Simulation summary

With rev-vdW-DF2, we obtain for an adlayer of atomic B on Mo(111) (1.2 nm² cell) (remark: the surface itself rearranges) a surface work function at 14.1 adsorbates/nm² of 5.24 eV and a Bader net charge per adsorbed species (mean) at 14.1/nm² of -0.56 e.